[HSE06] ferroelectric orthorhombic hafnium oxide, complex of Sc substituting for Hf and an O monovacancy (ScHf–VO), charge +2, spin 1/2, on the O site with 3 Hf at a mean 2.10 Å, about C1 symmetry, nucleus: Hf with 7 O at 2.03 to 2.24 Å, 2.24 Å from the atom with the most spin (remark: the electron may be partly the host's own; the isotropic part lacks core polarization): A_iso(¹⁷⁷Hf) = -15.7 MHz, dipolar ¹⁷⁷Hf hyperfine coupling constant T (A∥ = a_iso + 2T) = -0.66 MHz
[DD-PBE0 on HSE06 geometries] HfZrO4 [Pc], Mn on Hf's site, polar orthorhombic phase, Hf and Zr in alternate (001) planes, charge +1, spin 2, about C1 symmetry, nucleus: Hf with 7 O at 2.02 to 2.35 Å, 3.32 Å from the atom with the most spin (remark: hardly checked against measurements for such a metal; a state with opposed spins is lower; the ground state is unsure; the isotropic part lacks core polarization): A_iso(¹⁷⁷Hf) = 2.69 MHz, dipolar ¹⁷⁷Hf hyperfine coupling constant T (A∥ = a_iso + 2T) = 0.27 MHz